Simulation summary

MgSSeZn (space group P6_3mc, no. 186), neutral antisite Mg on the Zn sublattice, pure-element reservoirs, 32-atom supercell by HSE06 (remark: doubtful: it includes the strain energy of another functional's geometry) → formation enthalpy -1.04 eV
Nb2WMo3 (space group Cmmm), neutral Nb-on-W antisite, 36-atom cell, from the pure elements by PET-OMat-S (machine-learned potential) → formation enthalpy -0.04 eV
HgP2 (space group P-3m1, no. 164), neutral P monovacancy, 27-atom host supercell, P-rich regime by HSE06+D3(BJ) (remark: doubtful: it includes the strain energy of another functional's geometry) → formation enthalpy 2.42 eV
Ag2Al7La2Sr (space group C2/m, no. 12), neutral La monovacancy, pure-element reservoirs, 36-atom supercell by PET-OMat-S (machine-learned potential) → formation enthalpy 2.53 eV
Mg2PdO4 (space group Imma), neutral Mg vacancy (4-fold site), 56-atom cell, from the pure elements by PBEsol → formation enthalpy 7.72 eV
AlNiSn (space group F-43m, no. 216), neutral Ni monovacancy, pure-element reservoirs, 24-atom supercell by PET-OMat-S (machine-learned potential) → formation enthalpy 1.40 eV
TaNb14Rh (space group P4/mmm), neutral Nb vacancy (site 2 of 5), 32-atom cell, from the pure elements by r2SCAN → formation enthalpy 2.19 eV
Ti3Ag4 (space group I4/mmm), neutral Ag vacancy (next to 9 Ag and 5 Ti), 35-atom cell, Ag-rich by r2SCAN → formation enthalpy 1.04 eV
Cd2S5Se2Zn5 (space group R3m, no. 160), neutral Zn monovacancy (site 1 of 5), pure-element reservoirs, 42-atom supercell by r2SCAN → formation enthalpy 4.47 eV
Al3As6In5Sb2 (space group P1, no. 1), neutral Sb self-interstitial, pure-element reservoirs, 32-atom supercell by r²SCAN+rVV10 (remark: doubtful: it includes the strain energy of another functional's geometry) → formation enthalpy 3.48 eV
Cd3Hg2ZnTe6 (space group P1), neutral F interstitial, 36-atom cell, from the pure elements by PBEsol (remark: doubtful) → formation enthalpy -2.12 eV
Bi2CoTi4 (space group C2/c, no. 15), neutral Co monovacancy, pure-element reservoirs, 28-atom supercell by LDA (remark: doubtful: it includes the strain energy of another functional's geometry) → formation enthalpy 3.30 eV